First-principles data

According to HISS+SOC, the (110) surface of Ta2SnO6 (space group C2/m) (14.1 Å film) has an ionisation energy of 6.36 eV.
At the PBEsol level, a (111)-cut slab of Fr2PtI6 (around 13 Å in thickness, indices relative to the ordered structure's axes, outermost Fr exchanged for Cs) shows an ionisation energy of 5.42 eV.
At the HSE03 level, CuCd2GaS4(010) surface (space group Cm) (7.8 Å thick film) shows an ionisation energy of 5.78 eV.
According to r2SCAN+D4, Ba2AuN(11-20) surface (space group R-3m) (18.0 Å thick film) has an ionisation energy of 2.53 eV.
At the SCAN+rVV10 level, the (11-20) surface of AgBr3 (space group R-3m) (4.2 Å film) shows an ionisation energy of 6.51 eV.
At the r2SCAN level, the (001) surface of PbS2 (space group Pnnm) (10.9 Å film) shows an ionisation energy of 4.31 eV.
At the mTASK level, a free-standing 2D crystal of ordered BiOBr0.5I0.5 (space group P4mm) (layer number N = 1) (remark: doubtful) shows an ionisation energy of 6.78 eV.
According to TM, HfTi2SiO8(010) surface (space group Imm2) (9.7 Å thick film) has an ionisation energy of 6.84 eV.
At the PBEsol level, ordered Ga0.4Al0.6As0.6Sb0.4(100) surface (space group I-4m2) (4.2 Å thick film) shows an ionisation energy of 4.92 eV.
According to BLYP, BaSrZnP2(010) surface (space group Cmc21) (8.3 Å thick film) has an ionisation energy of 1.45 eV.
According to HSE06+D3(BJ), a free-standing 2D crystal of Ag2TeCl6 (space group R-3) (layer count 2) has an ionisation energy of 7.77 eV.
At the r2SCAN+D3(BJ)-ATM level, K6O2Se(11-20) surface (space group P-31m) (6.9 Å thick film) shows an ionisation energy of 2.05 eV.
According to r2SCAN, a (010)-cut slab of ScBiS2 (approximately 7 Å in thickness, {11-20}-oriented in the parent hexagonal frame, lutetium in place of the outermost scandium) has an ionisation energy of 3.76 eV.
According to r2SCAN, the (11-20) surface of In4GaAsSb4 (space group R3m) (9.0 Å film) has an ionisation energy of 4.85 eV.
At the HSE06 level, CsI2Br(010) surface (space group Pnma) (13.1 Å thick film) shows an ionisation energy of 6.48 eV.
At the r2SCAN level, Ga2SiS(110) surface (space group I-42d) (5.9 Å thick film) shows an ionisation energy of 5.26 eV.